Simulation summary

Task: estimate the HSE06 result for Au on Si's site next to interstitial O in diamond cubic Si (space group Fd-3m) (charge 0, spin 1/2, about Cs symmetry, nucleus: Si with 3 Si at 2.33 to 2.40 Å and 1 Au at 2.37 Å, 4.11 Å from the atom with the most spin) (remark: the isotropic part lacks core polarization).
Answer: isotropic ²⁹Si hyperfine coupling a 15.4 MHz and axial ²⁹Si hyperfine coupling b (A∥ = a + 2b) 0.52 MHz

Q: What does HSE06 give for the C–C complex (C_i–C_i) in 4H-SiC (space group P63mc) (4H polytype, charge +1, spin 1/2, about Cs symmetry, nucleus: Si with 4 C at 1.81 to 1.86 Å, 2.68 Å from the atom with the most spin) (remark: the isotropic part lacks core polarization)?
A: The isotropic ²⁹Si hyperfine coupling a is -38.1 MHz and the axial ²⁹Si hyperfine coupling b (A∥ = a + 2b) is -18.9 MHz.